## the reaction RuO(MeCp)* → Ru(MeCp)* + O* on Ru(0001)
optB88-vdW//rev-vdW-DF2 results
remark: this method puts whole depositions too far uphill
Δ_rE for separately adsorbed species: -0.65 eV

## the reaction (CH3)3CN* → CH3C(CH2)(CH3)N* + H* on Mo(321)
RPBE//rev-vdW-DF2 results
remark: not checked against measurements
Δ_rE for separately adsorbed species: -0.28 eV

## NH2/NH-terminated amorphous Si3N4 (4.3 NH2/nm², 4.3 NH/nm²), reaction N-H* + Ru(EtCp)(dmpd) → N-Ru(EtCp)* + Hdmpd (Ru(EtCp)(dmpd) = (2,4-dimethylpentadienyl)(ethylcyclopentadienyl)ruthenium) at a full inhibitor layer of acetic acid (bound by AcOH + NH2* → C2H3O2* + NH3; 4.3 per nm²), 1.16 nm² supercell
rev-vdW-DF2//r²SCAN+rVV10 results
remark: not checked against measurements; its edge-sharing tetrahedra may be unusually reactive; one patch of a glass that a learned potential made; the slab has a lower form
energy change of reaction from isolated reactants to adsorbed products: 0.64 eV
ΔE_rxn (separated reactants → separated products): 1.57 eV